Calculated properties

Formula, Space group, System, Method, Remark, Substitutional energy [eV]
NiNb₃Se₆, "P6₃22, no. 182", "Ga-on-Ni substitution (GaNi), 1 in 4", BEEF-vdW, not the ground state; doubtful: it includes the strain energy of another functional's geometry, -0.46